Task: estimate the transition-state theory on r2SCAN+rVV10 result for the reaction O-H* + B(OMe)3 → O-B(OMe)2* + MeOH (first ligand exchange) on α-cristobalite SiO₂(101) slab with 4.9 single Si–OH groups per square nanometer of surface (periodic cell with a 1.63 nm² cross section) (remark: this method missed its lab check on barriers).
Answer: log10 of the rate constant of crossing the barrier in s⁻¹ (from the adsorbed state, 100 °C) -1.0, log10 of the rate constant of crossing the barrier in s⁻¹ (from the adsorbed state, 200 °C) 1.7, log10 of the rate constant of crossing the barrier in s⁻¹ (from the adsorbed state, 300 °C) 3.3 and log10 of the rate constant of crossing the barrier in s⁻¹ (from the adsorbed state, 400 °C) 4.5